monoclinic Sc4PAsSb2 (P2/m), neutral arsenic interstitial, 32-atom cell; BEEF-vdW; near-Fermi-level density of states (DOS, window half-width ≈ 0.4 eV) 0.331 states/eV per atom